Within r2SCAN, an O atom (bonded to 2 In and 1 Zn; 3.57 Å from the defect) at an O vacancy holding one H (charge +1; as H on metal; the missing O was bonded to 2 In and 2 Zn; nearest metals Zn at 1.9 Å, In at 2.1 Å, In at 2.2 Å, Zn at 2.3 Å and Zn at 3.0 Å) in amorphous oxide of In and Zn in the atomic ratio 1:1 (remark: not checked against measurements; a learned potential made the glass; without the cell's charged background, about 0.2 eV higher per unit of positive charge; with the core hole its sign may differ) is found to have an initial-state O 1s binding-energy shift (relative to its element's mean in the defect-free film) of -0.19 eV and an initial-state O 1s binding-energy shift (relative to the same atom without the defect) of 0.16 eV. Within r2SCAN, an O atom (bonded to 3 Ga; 3.48 Å from the defect) at an O vacancy holding two H (charge 0; as two H on metals; the missing O was bonded to 2 Ga and 1 Zn; nearest metals Ga at 1.8 Å, Ga at 2.4 Å, Zn at 2.6 Å, Ga at 3.0 Å and Ga at 3.6 Å) in a-In–Ga–Zn–O with cation ratio In:Ga:Zn = 1:4:1 (remark: not checked against measurements; a learned potential made the glass; includes a lasting rearrangement of the glass; with the core hole its sign may differ) is found to have an initial-state O 1s binding-energy shift (relative to its element's mean in the defect-free film) of 0.10 eV and an initial-state O 1s binding-energy shift (relative to the same atom without the defect) of 0.34 eV.